Calculated properties

Formula  Case  Method  Remark  Result
aqueous [Sn(NH2OH)(OH)(H2O)2]⁺  seesaw, singlet, ligand bound by 1 O on N, protonated at amine N; ligand, in any protonation state: hydroxylamine  ωB97M-V/SMD//B3LYP-D4 with 12 explicit outer waters  -  total intrinsic atomic orbital charge on the outer waters 0.14 e
hydroxylated (101) face of α-cristobalite SiO2 with 4.9 OH nm⁻² present as single silanols  band of the bend of CH bonded to two C and Hf (the 6th highest in wavenumber of 6 such; 6 modes per cell) at the reacting site after the step O-H* + HfCp2Me2 → O-Hf(C5H5)2Me* + CH4, cell covering 1.6 square nanometres  rev-vdW-DF2  not checked against measurements; the product may have lower forms  infrared intensity (per cell, field normal to the surface) 52 km/mol
β-Si3N4(0001) terminated with 6.0 NH2 and 6.0 NH groups per nm²  reaction N-Ti(NMe2)3* + N2H4 → N-Ti(NMe2)2(NHNH2)* + HNMe2 (co-reactant's ligand exchange; following N-H* + Ti(NMe2)4 → N-Ti(NMe2)3* + HNMe2; the grafted Ti is bonded to one NH of the surface), calculated in a cell of 1.50 square nanometers  r2SCAN+rVV10  -  zero-point correction to the activation barrier (from the adsorbed state) -0.16 eV; zero-point correction to the transition-state energy (relative to the separated reactants) -0.08 eV; zero-point correction to the adsorption energy before reaction 0.08 eV; zero-point correction to the reaction energy (from the separated reactants to the separated products) -0.03 eV
amorphous indium gallium zinc oxide with an atomic ratio of In:Ga:Zn = 3:2:1  O atom (bonded to 2 In and 1 Ga; 3.58 Å from the defect) at an O vacancy (charge +2; the missing O was bonded to 1 In and 2 Ga; nearest metals Ga at 1.7 Å, In at 2.4 Å, Ga at 2.9 Å, Ga at 3.0 Å and In at 3.4 Å)  LAK on r2SCAN geometries  such values missed their lab check; a learned potential made the glass; includes a lasting rearrangement of the glass  quadrupole coupling C_Q of ¹⁷O 5.55 MHz